First-principles data

Q: What does r2SCAN+rVV10 give for a single Cu adatom on Cu(100) with Si in a quarter of its top layer (remark: this method missed its lab check on metal adatoms; the added element's arrangement is assumed)?
A: The ΔE_ads from the free atom (negative = exothermic) is -3.381 eV.

Task: estimate the PBEsol result for a single Nb adatom on one layer of pseudomorphic Nb on Mo(110) (remark: the same calculation in r2SCAN+rVV10 missed its lab check on metal adatoms; the added element's arrangement is assumed).
Answer: ΔE_ads from the free atom (negative = exothermic) -5.684 eV